First-principles data

With GGA-PBE, we obtain for cadmium replacing indium (CdIn) (next to 12 In) in AuAg4In3 in P-6m2 (on 1 of 12 sublattice sites) (remark: doubtful) a near-Fermi-level density of states (DOS, window half-width ≈ 0.4 eV) of 0.302 states/eV per atom.
Calculations on HgSb4 in P2_1/c with PET-OMAD-S (machine-learned potential) yield a formation energy from the elements of 0.09 eV atom⁻¹.
Calculations on a sheet of 3R-MoTe2 in R3m (2 layers) with LDA yield an energy of cleavage of 0.24 J/m².
With GGA-PBE, we obtain for TiSn2SiO8 in C2/m a cell length a of 9.205 angstrom, a lattice parameter b of 6.116 angstrom, a unit-cell parameter c of 4.649 angstrom, a D_calc of 5.600 g/cc, an average distance from each atom to its closest neighbor of 1.895 angstrom and an interaxial angle β in the conventional cell of 90.41 deg.
With GGA-PBEsol, we obtain for the (100) face of TiSi in Cmmm (film 14.5 angstroms in thickness) a vacuum work function of 3.87 eV.
With GGA-PBE, we obtain for cadmium replacing indium (CdIn) (next to 6 In and 6 Ti) in ZrTiInN in P-6m2 (on 1 of 8 sublattice sites) a near-Fermi-level density of states (DOS, window half-width ≈ 0.4 eV) of 0.486 states/eV per atom.
With PBE+D3(BJ), we obtain for a two-dimensional (2D) nanosheet of ZrPtSe3Te in Cm (thickness of 2 layers) a calculated E_gap of 0.00 eV.
With PBE+D3(BJ)+U, we obtain for the (010) face of Mg2ZnO3 in Immm (film 8.6 angstroms in thickness) (remark: doubtful: it includes the strain energy of another functional's geometry) a γ_surf of 1.31 J/m².
Calculations on LiLa5Si4 in Amm2 with GGA-PBEsol yield a volume of 26.5 A^3/atom.
With HSE, we obtain for the (100) face of Bi2Se3 in Pnma (film 5.8 angstroms in thickness) a VBM depth below vacuum of 5.76 eV.
With GFN1-xTB (tight binding), we obtain for S substituting for Cl in AgCl in R-3m (under -3% of biaxial strain in the (111) plane, 25% S) a calculated widest band gap in the vicinity of the Fermi level of 1.023 eV and a calculated energy gap between occupied and unoccupied states of 0.000 eV. When undoped AgCl (Fm-3m) is measured, the band gap is 3.2 eV (298 K).
Calculations on Cu substituting for Mg (site 1 of 2) in Mg2SnSiO6 in R3 (1 in 8) with GGA-PBEsol yield a net magnetic moment of the simulation cell (spin only) of 0.999 μB and a max. atomic spin moment m_s of 0.617 μB.
With EAM (force field), we obtain for AgCu in P4/nmm a volume of 14.8 A^3/atom.
Calculations on the (101) face of HfWO4 in P4/mmm (film 8.6 angstroms in thickness) with GGA-PBEsol yield an average distance from each atom to its closest neighbor of 2.055 angstrom, a film thickness t from the outermost nuclear positions of 7.524 angstrom and a minimum interatomic distance of 1.932 angstrom.
Calculations on the (001) face of B1 RbCl (film 19.6 angstroms in thickness) with PBE0@PBE yield a VBM depth below vacuum of 7.46 eV.
Calculations on Ga substituting for Si in NbSiC2 in R3m (1 in 7) with GGA-PBE yield a near-Fermi-level density of states (DOS, window half-width ≈ 0.4 eV) of 0.373 states/eV per atom.
With HSE06+D4, we obtain for the (11-20) face of Hg2ZnS2Se in P3m1 (film 8.3 angstroms in thickness) a VBM depth below vacuum of 6.21 eV.
With PBE+D3(BJ), we obtain for HfZrSn2S4Se4 in C2/m an incompressibility of 36 GPa.
With GGA-PBEsol, we obtain for a neutral Se-on-Zn antisite in MgZnSe2 in P3m1 (under -0.8% of biaxial strain in the (0001) plane, 36-atom cell) a calculated widest band gap in the vicinity of the Fermi level of 1.113 eV and a calculated energy gap between occupied and unoccupied states of 1.113 eV.
With rSCAN, we obtain for silver replacing molybdenum (AgMo) in NbWMo in P3m1 (with 25% silver) a near-Fermi-level density of states (DOS, window half-width ≈ 0.4 eV) of 0.688 states/eV per atom.
Calculations on selenium replacing phosphorus (SeP) (site 2 of 3) in Nb3AsP2 in C2 (on 1 of 12 sublattice sites) with r²SCAN yield a cell length a of 4.785 angstrom, a lattice parameter b of 11.61 angstrom, a unit-cell parameter c of 7.546 angstrom, a mean distance between the dopant and its 6 nearest neighbours of 2.605 angstrom and an atomic volume change ΔΩ/Ω_0 of 0.553 %.
With GGA-PBEsol, we obtain for Ge substituting for Si in SiO2 in P6322 (1 in 12) a calculated widest band gap in the vicinity of the Fermi level of 5.132 eV and a calculated energy gap between occupied and unoccupied states of 5.132 eV. Measurements on undoped SiO2 (amorphous) find a band gap of 8.9 eV (approximate).
With PET-OMat-S (machine-learned potential), we obtain for the (110) face of C11b HfPd2 (film 7.3 angstroms in thickness) a γ_surf of 1.44 J/m².
With MACE-MPA-0+D3(BJ) (machine-learned potential), we obtain for La3YO4I4 in I4mm a volume of 25.0 A^3/atom.
Calculations on the (010) face of FeB4 in Pnnm (film 5.3 angstroms in thickness) with r2SCAN+rVV10 (remark: doubtful) yield a vacuum work function of 5.98 eV.
Calculations on a neutral interstitial hydrogen atom (H_i) in YB2C2 in C2/m (supercell size: 30 atoms) with r²SCAN yield a near-Fermi-level density of states (DOS, window half-width ≈ 0.4 eV) of 0.141 states/eV per atom.
Calculations on SnPbSi6C4Ge4 in Pm with RPBE yield a calculated E_gap of 0.00 eV.
With PBE+D3(BJ), we obtain for a neutral Te vacancy (site 4 of 6) in Bi3SbTe6 in Cm (30-atom cell) an average nearest-neighbor outward relaxation at the defect site of -0.220 angstrom and a largest host-atom relaxation distance of 0.242 angstrom.
Calculations on indium replacing molybdenum (InMo) in a sheet of MoS2 (on 1 of 12 sublattice sites) with HSE yield a max. atomic spin moment m_s of 0.424 μB.
Calculations on a sheet of MoSeTe in Cm (1 layer) with HSE yield a calculated E_gap of 1.85 eV.
Calculations on the (001) face of LiTiO2 in I4_1/amd (film 6.3 angstroms in thickness) with r2SCAN+rVV10 (remark: doubtful: it includes the strain energy of another functional's geometry) yield a γ_surf of 1.20 J/m².
Calculations on a neutral oxygen vacancy (VO) (4-fold site) in CoPt3O6 in Cmmm (supercell size: 30 atoms) with GGA-PBEsol (remark: not the ground state) yield an average nearest-neighbor outward relaxation at the defect site of -0.029 angstrom and a largest host-atom relaxation distance of 0.205 angstrom.